Computed values

Task: estimate the r²SCAN result for an O atom (bonded to 1 In and 2 Ga; 3.33 Å from the defect) at interstitial H (charge +1; as a hydroxyl; nearest metals Ga at 2.3 Å, Ga at 2.6 Å, In at 2.7 Å, Ga at 2.9 Å and Ga at 3.1 Å) in InGaZnO4 in a low-density amorphous state at 4.75 g/cm³ (remark: such values missed their lab check; a learned potential made the glass; includes a lasting rearrangement of the glass).
Answer: ¹⁷O quadrupolar coupling constant C_Q 5.78 MHz and η (EFG) 0.20

Task: estimate the HSE06 on r2SCAN geometries result for an O atom (bonded to 2 In, 1 Ga and 1 Zn; to 1 In, 1 Ga and 1 Zn without the defect; 3.10 Å from the defect) at an O vacancy (charge 0; the missing O was bonded to 2 In and 1 Ga; nearest metals In at 1.5 Å, In at 1.6 Å, Ga at 2.9 Å, Ga at 3.1 Å and In at 3.4 Å) in amorphous In-Ga-Zn oxide (In:Ga:Zn = 3:1:2) (remark: such values missed their lab check; a learned potential made the glass; it may ionize in a larger cell; includes a lasting rearrangement of the glass).
Answer: ¹⁷O quadrupolar coupling constant C_Q 2.27 MHz

Q: What does r²SCAN give for an O atom (bonded to 2 In and 1 Zn at 1.93 to 2.10 Å) in non-crystalline In-Zn oxide of metal composition In:Zn = 1:1 (pristine, quenched model 4) (remark: such values missed their lab check; a learned potential made the glass)?
A: The ¹⁷O quadrupolar coupling constant C_Q is 4.87 MHz and the η (EFG) is 0.30.

Task: estimate the HSE06 on r2SCAN geometries result for an O atom (bonded to 4 Zn; 3.89 Å from the defect) at interstitial H (charge -1; as H on metal; nearest metals In at 1.8 Å, Ga at 2.4 Å, Zn at 2.6 Å, Zn at 2.7 Å and Ga at 3.3 Å) in In-Ga-Zn oxide (amorphous, 1:1:4 metal atomic ratio) (remark: such values missed their lab check; a learned potential made the glass; usually not the lowest form at this charge).
Answer: ¹⁷O quadrupolar coupling constant C_Q 2.47 MHz

Q: What does r²SCAN give for an O atom (bonded to 1 In and 3 Ga at 1.91 to 2.25 Å) in In-Ga-Zn oxide (amorphous, 4:2:3 metal atomic ratio) (pristine, quenched model 6) (remark: such values missed their lab check; a learned potential made the glass)?
A: The ¹⁷O quadrupolar coupling constant C_Q is 2.50 MHz and the η (EFG) is 0.89.

Q: What does r²SCAN give for an O atom (bonded to 3 In; 2.83 Å from the defect) at interstitial H (charge -1; as a hydroxyl; nearest metals In at 2.6 Å, Zn at 2.7 Å, In at 2.7 Å, In at 2.7 Å and In at 2.8 Å) in amorphous In-Ga-Zn oxide (In:Ga:Zn = 2:1:2) (remark: such values missed their lab check; a learned potential made the glass; it may ionize in a larger cell; metals trap two of the electrons, and in HSE06 such forms are almost never as stable as charge +1; includes a lasting rearrangement of the glass)?
A: The ¹⁷O quadrupolar coupling constant C_Q is 4.44 MHz and the η (EFG) is 0.63.

Task: estimate the HSE06 on r2SCAN geometries result for an O atom (bonded to 3 In and 1 Ga; 3.53 Å from the defect) at interstitial H (charge -1; as a hydroxyl; nearest metals Zn at 2.5 Å, In at 2.8 Å, In at 2.8 Å, Ga at 3.0 Å and Ga at 3.1 Å) in In-Ga-Zn oxide (amorphous, 4:1:1 metal atomic ratio) (remark: such values missed their lab check; a learned potential made the glass; it may ionize in a larger cell; metals trap two of the electrons, and in HSE06 such forms are almost never as stable as charge +1).
Answer: ¹⁷O quadrupolar coupling constant C_Q -2.34 MHz

Q: What does r²SCAN give for an O atom (bonded to 1 In and 3 Zn; 2.51 Å from the defect) at an O vacancy holding two H (charge +2; as one H on metal and a hydroxyl; the missing O was bonded to 1 In and 3 Zn; nearest metals Zn at 1.9 Å, Zn at 2.2 Å, In at 2.3 Å, Zn at 2.8 Å and Zn at 3.1 Å) in non-crystalline In-Zn oxide of metal composition In:Zn = 1:5 (remark: such values missed their lab check; a learned potential made the glass; the sign means little, as η is near 1)?
A: The ¹⁷O quadrupolar coupling constant C_Q is 2.63 MHz and the η (EFG) is 0.93.

Q: What does LAK on r2SCAN geometries give for an O atom (bonded to 3 In at 2.03 to 2.13 Å) (the 2nd highest in coupling of 3 such) in amorphous In2O3 (defect-free, quenched sample 4) (remark: such values missed their lab check; a learned potential made the glass)?
A: The ¹⁷O quadrupolar coupling constant C_Q is 4.54 MHz.

Task: estimate the HSE06 on r2SCAN geometries result for an O atom (bonded to 1 In and 2 Ga at 1.89 to 2.11 Å) in non-crystalline In-Ga oxide of metal composition In:Ga = 1:2 (pristine, quenched model 1) (remark: such values missed their lab check; a learned potential made the glass).
Answer: ¹⁷O quadrupolar coupling constant C_Q 4.73 MHz

Q: What does r²SCAN give for an O atom (bonded to 3 In and 1 Zn; 2.96 Å from the defect) at interstitial H (charge -1; as H on metal; nearest metals In at 1.9 Å, In at 2.0 Å, In at 2.7 Å, In at 2.9 Å and In at 3.4 Å) in non-crystalline In-Zn oxide of metal composition In:Zn = 5:1 (remark: such values missed their lab check; a learned potential made the glass; usually not the lowest form at this charge; includes a lasting rearrangement of the glass)?
A: The ¹⁷O quadrupolar coupling constant C_Q is -2.22 MHz and the η (EFG) is 0.66.

Q: What does r²SCAN give for an O atom (bonded to 1 In, 1 Ga and 2 Zn; 2.58 Å from the defect) at an O vacancy holding two H (charge 0; as two H on metals; the missing O was bonded to 1 Ga and 3 Zn; nearest metals Ga at 1.8 Å, Zn at 2.0 Å, Zn at 2.2 Å, Zn at 2.2 Å and Ga at 3.0 Å) in In-Ga-Zn oxide (amorphous, 1:3:2 metal atomic ratio) (remark: such values missed their lab check; a learned potential made the glass; the sign means little, as η is near 1)?
A: The ¹⁷O quadrupolar coupling constant C_Q is 3.26 MHz and the η (EFG) is 0.97.

Task: estimate the r²SCAN result for an O atom (bonded to 1 In, 1 Ga and 1 Zn; 3.60 Å from the defect) at interstitial H (charge -1; as a hydroxyl; nearest metals In at 2.4 Å, In at 2.6 Å, Zn at 2.6 Å, In at 2.6 Å and In at 3.3 Å) in In-Ga-Zn oxide (amorphous, 2:1:1 metal atomic ratio) (remark: such values missed their lab check; a learned potential made the glass; it may ionize in a larger cell; metals trap two of the electrons, and in HSE06 such forms are almost never as stable as charge +1).
Answer: ¹⁷O quadrupolar coupling constant C_Q 5.71 MHz and η (EFG) 0.62

Q: What does LAK on r2SCAN geometries give for an O atom (bonded to 1 In and 3 Zn; 3.89 Å from the defect) at an O vacancy (charge +2; the missing O was bonded to 2 In and 2 Zn; nearest metals In at 2.5 Å, Zn at 2.6 Å, Zn at 2.6 Å, Zn at 2.6 Å and In at 2.7 Å) in In-Ga-Zn oxide (amorphous, 5:1:6 metal atomic ratio) (remark: such values missed their lab check; a learned potential made the glass)?
A: The ¹⁷O quadrupolar coupling constant C_Q is 2.26 MHz.

Q: What does r²SCAN give for an O atom (bonded to 3 Ga; 3.20 Å from the defect) at an O vacancy holding one H (charge +1; as H on metal; the missing O was bonded to 3 Ga; nearest metals Ga at 1.7 Å, Ga at 2.5 Å, Ga at 2.6 Å, Ga at 3.6 Å and Ga at 3.6 Å) in amorphous Ga2O3 (remark: such values missed their lab check; a learned potential made the glass; includes a lasting rearrangement of the glass)?
A: The ¹⁷O quadrupolar coupling constant C_Q is 5.94 MHz and the η (EFG) is 0.60.

Task: estimate the HSE06 on r2SCAN geometries result for an O atom (bonded to 2 In and 1 Zn at 1.92 to 2.10 Å) in In-Ga-Zn oxide (amorphous, 1:2:1 metal atomic ratio) (pristine, quenched model 4) (remark: such values missed their lab check; a learned potential made the glass).
Answer: ¹⁷O quadrupolar coupling constant C_Q 5.86 MHz

Task: estimate the r²SCAN result for an O atom (bonded to 3 Ga; 3.04 Å from the defect) at an O vacancy holding two H (charge +2; as one H on metal and a hydroxyl; the missing O was bonded to 3 Ga; nearest metals Ga at 2.0 Å, Ga at 2.2 Å, Ga at 2.6 Å, Ga at 3.2 Å and Ga at 3.4 Å) in amorphous In-Ga oxide (In:Ga = 1:5) (remark: such values missed their lab check; a learned potential made the glass).
Answer: ¹⁷O quadrupolar coupling constant C_Q 5.30 MHz and η (EFG) 0.38

Q: What does LAK on r2SCAN geometries give for an O atom (bonded to 3 Ga; 3.70 Å from the defect) at interstitial H (charge -1; as a hydroxyl; nearest metals In at 2.6 Å, Ga at 2.6 Å, In at 2.8 Å, In at 2.8 Å and In at 3.1 Å) in non-crystalline In-Ga oxide of metal composition In:Ga = 3:1 (remark: such values missed their lab check; a learned potential made the glass; it may ionize in a larger cell; metals trap two of the electrons, and in HSE06 such forms are almost never as stable as charge +1; includes a lasting rearrangement of the glass)?
A: The ¹⁷O quadrupolar coupling constant C_Q is 4.56 MHz.

Q: What does r2SCAN with semicore states give for an O atom (bonded to 4 Ga at 1.89 to 2.10 Å) in non-crystalline Ga-Zn oxide of metal composition Ga:Zn = 5:1 (pristine, quenched model 2) (remark: such values missed their lab check; a learned potential made the glass)?
A: The ¹⁷O quadrupolar coupling constant C_Q is 3.06 MHz.

Task: estimate the HSE06 on r2SCAN geometries result for an O atom (bonded to 4 Zn; 3.27 Å from the defect) at an O vacancy (charge 0; the missing O was bonded to 2 Ga and 1 Zn; nearest metals Ga at 1.5 Å, Ga at 1.6 Å, Zn at 2.0 Å, Zn at 2.7 Å and Zn at 3.6 Å) in non-crystalline Ga-Zn oxide of metal composition Ga:Zn = 1:2 (remark: such values missed their lab check; a learned potential made the glass).
Answer: ¹⁷O quadrupolar coupling constant C_Q 4.03 MHz

Task: estimate the LAK on r2SCAN geometries result for an O atom (bonded to 2 In and 2 Zn; 2.84 Å from the defect) at interstitial H (charge -1; as H on metal; nearest metals Zn at 1.7 Å, Zn at 1.7 Å, Zn at 2.9 Å, Ga at 3.0 Å and Zn at 3.3 Å) in In-Ga-Zn oxide (amorphous, 1:3:6 metal atomic ratio) (remark: such values missed their lab check; a learned potential made the glass; usually not the lowest form at this charge; includes a lasting rearrangement of the glass).
Answer: ¹⁷O quadrupolar coupling constant C_Q 2.33 MHz

Task: estimate the r²SCAN result for an O atom (bonded to 2 In and 1 Zn; to 3 In and 1 Zn without the defect; 3.66 Å from the defect) at interstitial H (charge -1; as a hydroxyl; nearest metals Zn at 2.4 Å, Zn at 2.4 Å, In at 2.5 Å, In at 2.6 Å and Zn at 3.4 Å) in non-crystalline In-Zn oxide of metal composition In:Zn = 1:3 (remark: such values missed their lab check; a learned potential made the glass; it may ionize in a larger cell; metals trap two of the electrons, and in HSE06 such forms are almost never as stable as charge +1).
Answer: ¹⁷O quadrupolar coupling constant C_Q 5.37 MHz and η (EFG) 0.50

Task: estimate the LAK on r2SCAN geometries result for an O atom (bonded to 3 In and 1 Ga at 1.84 to 2.33 Å) in In-Ga-Zn oxide (amorphous, 10:1:1 metal atomic ratio) (pristine, quenched model 1) (remark: such values missed their lab check; a learned potential made the glass).
Answer: ¹⁷O quadrupolar coupling constant C_Q 2.23 MHz

Task: estimate the r²SCAN result for an O atom (bonded to 1 In and 2 Ga; 3.33 Å from the defect) at interstitial H (charge -1; as H on metal; nearest metals Zn at 1.6 Å, Ga at 2.6 Å, Ga at 2.7 Å, Ga at 3.1 Å and Ga at 3.1 Å) in In-Ga-Zn oxide (amorphous, 2:3:1 metal atomic ratio) (remark: such values missed their lab check; a learned potential made the glass; usually not the lowest form at this charge).
Answer: ¹⁷O quadrupolar coupling constant C_Q 4.67 MHz and η (EFG) 0.65